{"formula": "Ru(0001), with a quarter layer of O in hcp hollows (2×2)", "case": "I atom (bonded to Hf, and to Ru of the surface) of intact adsorbed HfI4, coverage 0.99 per nm²", "xc": "RPBE ΔSCF on r2SCAN+rVV10 geometries", "remark": "not checked against measurements; partly dissociated, with a bond stretched by over 18%; a bond of the surface opens", "chemical shift of the iodine 3d5/2 binding energy relative to iodine bonded to hafnium in HfI₄ vapour, corrected by adding the work function of the adsorbate-free surface [eV]": -1.63}
{"formula": "clean Ir(111)", "case": "I atom (bonded to 3 Ir of the surface; one of 2 alike) of reacted TiI4 (split into I2Ti (on Ir) and 2 × I (on Ir)), surface coverage 0.98 nm⁻²", "xc": "r2SCAN ΔSCF on r2SCAN+rVV10 geometries", "remark": "not checked against measurements; other products may be lower", "core-level I 3d5/2 binding-energy shift (relative to I bonded to Ti in gaseous titanium tetraiodide, after adding the adsorbate-free surface's work function) [eV]": -0.83, "initial-state part of the I 3d5/2 shift (relative to I bonded to Ti in gaseous titanium tetraiodide, after adding the adsorbate-free surface's work function) [eV]": 1.87, "final-state (screening) part of the I 3d5/2 shift (relative to I bonded to Ti in gaseous titanium tetraiodide, after adding the adsorbate-free surface's work function) [eV]": -2.70}